rhombohedral cadmium tin arsenide CdSnAs2 (R-3m); rSCAN; density of electronic states g(E) within roughly 0.2 eV on either side of the Fermi level: 0.517 states/eV per atom; avg. Fermi velocity v_F: 7.762 10⁵ m/s
tetragonal LaTeF (P4/nmm), (100) surface plane, 6.4 Å thin film; HSE; calculated band-gap energy: 1.60 eV
monoclinic magnesium cadmium oxide Mg5CdO6 (C2/m); GGA-PBE; atomic volume: 10.3 Å³ per atom
orthorhombic ZnGeAsP (I212121); GGA-PBE; directional harmonic mean hole mass ⟨1/m_h*⟩⁻¹: 0.101 m₀; ω_max(Γ) of the simulation cell: 340.2 cm^-1; energy of mixing ΔE_mix (reference states: ZnGeP2 and ZnGeAs2, both in space group I-42d): 7.610 meV per atom